Compound	System	Method	Remark	ΔE<sub>B</sub>(Ga 1s, initial state) with respect to the pristine-film Ga average [eV]	Ga 1s binding energy shift in the initial-state approximation, relative to the same atom without the defect [eV]
amorphous phase of InGaZnO<sub>4</sub> (3 K/ps quench)	Ga atom (bonded to 4 O; 2.38 Å from the defect) at interstitial H (charge -1; as H on metal; nearest metals Zn at 1.7 Å, In at 2.0 Å, Ga at 2.4 Å, Zn at 3.0 Å and Ga at 3.1 Å)	r2SCAN	not checked against measurements; a learned potential made the glass; usually not the lowest form at this charge; without the cell's charged background, about 0.2 eV higher per unit of positive charge; with the core hole its sign may differ	-0.16	-0.31